[PBEsol on r²SCAN+rVV10 geometries] substrate-free HfO2 film 6 cation layers thick, cut parallel to the (101) plane of the tetragonal P42/nmc crystal, indexed on a 3.6 × 3.6 × 5.2 Å cell, bare, doped with 1 La for Hf and 1 F for O per 45 Å² cell, dopants in the outermost cation layer (remark: the same calculation in r2SCAN+rVV10 missed its lab check; the doped film is only metastable; the doped film is only metastable with the dopants in the middle): segregation energy E_seg relative to the centre of the film (negative if favourable) = -2.113 eV per La
[r²SCAN on r²SCAN+rVV10 geometries] Pca2_1 Hf0.5Zr0.5O2 (100) slab in vacuum (6 cation layers), polar axis c, Hf and Zr in alternate planes, 1×2 cell, bare, doped with 1 La for Hf and 1 interstitial H per 51 Å² cell, dopants in the outermost cation layer at the face with the lower vacuum level before doping (remark: the same calculation in r2SCAN+rVV10 missed its lab check; the doped film is only metastable): segregation energy E_seg relative to the centre of the film (negative if favourable) = -2.539 eV per La
[r²SCAN on r²SCAN+rVV10 geometries] substrate-free ZrO2 film 6 cation layers thick, cut parallel to the (101) plane of the tetragonal P42/nmc crystal, indexed on a 3.6 × 3.6 × 5.2 Å cell, bare, doped with 1 La for Zr and 1 interstitial H per 45 Å² cell, dopants in the outermost cation layer (remark: the same calculation in r2SCAN+rVV10 missed its lab check): segregation energy E_seg relative to the centre of the film (negative if favourable) = -2.450 eV per La